Simulation summary

Q: What does r2SCAN+rVV10 give for Cr2UO6 (Fddd)?
A: The magnetic moment is 0.00 Bohr magnetons per atom.

Q: What does PBE give for La2CuO4 (Cmce)?
A: The mass density is 6.87 g/cm³, the decomposition energy (negative if stable) is 59 meV/atom, the atomization energy per atom is 6.05 eV/atom and the total DOS at the Fermi energy is 0.06 per eV per atom.
Experiment gives it a density of 7.03 g/cm³ (single crystal, annealed in N2).

Task: estimate the r2SCAN+rVV10 result for SiNF7 (R3m).
Answer: calculated smallest direct band-gap energy Eg,dir 7.40 eV

Q: What does r²SCAN give for LiGdPd2S4 (P42/mmc)?
A: The mass density is 5.51 g/cm³, the decomposition energy (negative if stable) is 55 meV/atom and the atomization energy per atom is 4.42 eV/atom.

Q: What does r2SCAN+U give for FeSbO4 (iron antimonate) (P2/c)?
A: The B0 is 199 GPa.

Q: What does r²SCAN give for Ba2Mn2SnAs4 (Pm)?
A: The maximum local magnetic moment is 4.04 μ_B, the μ_0M_s is 0.00 T, the absolute value of the spin polarization at EF is 81 % and the E(lowest non-FM order) − E(FM) is -173 meV per magnetic atom.

Q: What does r²SCAN give for Cr2S3 (chromium sesquisulfide) (Fddd)?
A: The magnetic moment is 0.00 Bohr magnetons per atom.

Q: What does r²SCAN give for Cs2GaH4I (P4/nbm)?
A: The magnetic moment is 0.00 Bohr magnetons per atom.